Calculated properties

| compound | space group | case | method | result | experiment |
|---|---|---|---|---|---|
| PbSrNa₂Br₆ | R3 | - | DFT-LDA | computed smallest direct gap 3.749 eV | - |
| AlAuI₄ | I4̄ | - | HSE06 hybrid DFT | computed smallest direct gap 3.539 eV; hole mass (harmonic mean over directions) 1.166 m_e; shear modulus (Hill average) 4.30 GPa; Young's modulus (Hill average) 10.34 GPa; elastic constant C11 9.37 GPa; elastic constant C12 1.15 GPa | - |
| Al₆ZnSiN₈ | P4̄2m | - | DFT (PBEsol) | computed smallest direct gap 2.698 eV | - |
| Mg₅S₂Se₂Te | R3m | - | HSE06 hybrid DFT | computed smallest direct gap 2.262 eV; hole mass (harmonic mean over directions) 0.481 m_e | - |
| Zn₂Mg₂S₃Te | R3m | biaxially strained by +0.75% in the (0001) plane | M05 | computed smallest direct gap 2.221 eV | - |
| H | P63/mmc | at 2 GPa | sX-LDA | computed smallest direct gap 8.250 eV | H2 (solid, P63/mmc) at ambient pressure: optical gap 11.1 eV (solid hydrogen, absorption edge, approximate) |
| Ba₃OSe₂ | P3̄m1 | fixed Ba₃OS₂ cell | r2SCAN meta-GGA | computed smallest direct gap 2.294 eV | - |
| Rb2K2SeS | Pmn21 | -1% biaxial strain in the (010) plane | CAM-B3LYP | computed smallest direct gap 5.722 eV | - |
| TlK₂AsCl₆ | R3 | - | r2SCAN meta-GGA | computed smallest direct gap 2.500 eV | - |
| Sc₂GeSnO₆ | R3 | - | HSE06 hybrid DFT | computed smallest direct gap 3.352 eV | - |
| Pb₃ZrSr₄O₁₂ | P1̄ | biaxially strained by +0.8% in the (010) plane | vdW-DF2 | computed smallest direct gap 1.342 eV | - |
| Mg6SeS5 | P-62m | - | HSE06 hybrid DFT | computed smallest direct gap 4.231 eV | - |